DFT results

crystal & symmetry & method & remark & result \\
\hline
orthorhombic TaPt & Pmma & EAM (force field) & doubtful: it relaxed to a cell whose proportions differ from the given one's by over 8% & minimum optical phonon frequency ω_min at the Γ point (imaginary modes negative) -70.63 cm^-1 \\
orthorhombic Ga4SnSb2S & Fmm2 & r2SCAN & - & incompressibility 50 GPa \\